Simulation summary

Neutral V_Ge (site 3 of 3) in ordered Ge0.25Si0.75 (P1, triclinic) (24-atom cell) was studied in DFT (PBEsol), where its average outward displacement of the defect's nearest neighbors equals -0.127 angstrom and its maximum atomic displacement in the host lattice equals 0.370 angstrom.
Within DFT (PBEsol), a neutral Ti vacancy (next to 4 C and 2 N) in Ti3CN2 (I4/mmm) (30-atom cell) is found to have an average outward displacement of the defect's nearest neighbors of 0.040 angstrom and a maximum atomic displacement in the host lattice of 0.089 angstrom.
Within r2SCAN meta-GGA, neutral Ca_Y in YCaNa3Se4 (P-43m, cubic) (36-atom cell) is found to have an average outward displacement of the defect's nearest neighbors of 0.150 angstrom and a maximum atomic displacement in the host lattice of 0.150 angstrom.
Within r2SCAN meta-GGA, neutral V_W in WTi (P2_1/m, monoclinic) (32-atom cell) is found to have an average outward displacement of the defect's nearest neighbors of -0.037 angstrom and a maximum atomic displacement in the host lattice of 0.383 angstrom.
A neutral Pt-on-Ni antisite (site 2 of 2) in PtNiCuAl3 (I4/mmm) (24-atom cell) was studied in DFT (PBEsol), where its average outward displacement of the defect's nearest neighbors equals 0.078 angstrom and its maximum atomic displacement in the host lattice equals 0.130 angstrom.
Neutral V_S (site 2 of 2) in ordered MoSSe0.5Te0.5 (P3m1, trigonal) (24-atom cell) was studied in PBE+D3(BJ), where its average outward displacement of the defect's nearest neighbors equals -0.009 angstrom and its maximum atomic displacement in the host lattice equals 0.075 angstrom.
Neutral V_Al in C15 Al2Sc (24-atom cell) was studied in r2SCAN meta-GGA, where its average outward displacement of the defect's nearest neighbors equals -0.080 angstrom and its maximum atomic displacement in the host lattice equals 0.088 angstrom.
Neutral V_Se in MgSrSe2 (R-3m, rhombohedral) (under -1.5% of biaxial strain in the (0001) plane ({111} on the underlying cubic axes), 28-atom cell) was studied in DFT (PBEsol), where its average outward displacement of the defect's nearest neighbors equals -0.062 angstrom and its maximum atomic displacement in the host lattice equals 0.077 angstrom.